First-principles data

HSE06 hybrid DFT predicts that I_Te (site 1 of 3) in ordered HgSe0.5Te0.5 (#156) (1 of 9 replaced) has a computed energy separation between the highest filled and lowest empty states of 0.000 eV.
N12 gives In substituting for Sn (next to 2 S and 4 Se) in ZrSn3S4Se4 (Cm) (1 in 6) a computed energy separation between the highest filled and lowest empty states of 0.000 eV.
HSEsol gives neutral V_N (site 1 of 2) in Ga6N2P3As (#156) (calculated in a cell of 36 atoms) a computed energy separation between the highest filled and lowest empty states of 0.000 eV and a largest local magnetic moment (spin contribution) of 0.071 μB.
vdW-DF2 gives neutral K_i in KFeMo2O8 (#164) (calculated in a cell of 36 atoms) a computed energy separation between the highest filled and lowest empty states of 0.000 eV.
r2SCAN+rVV10 gives a neutral Cu interstitial in Cd3Hg3S2Te4 (Pm) (24-atom cell) a computed energy separation between the highest filled and lowest empty states of 0.000 eV.
r2SCAN+rVV10+SOC predicts that Ge_Sn in SrSn2As2 (#166) (1 of 14 replaced) has a computed energy separation between the highest filled and lowest empty states of 0.111 eV.
HSE06 hybrid DFT gives Rb2FeI4 (#4) a computed energy separation between the highest filled and lowest empty states of 3.378 eV and a largest local magnetic moment (spin contribution) of 3.648 μB.
BLYP gives Sn_P in In4N2PAs (#25) (1 of 4 replaced) a computed energy separation between the highest filled and lowest empty states of 0.000 eV.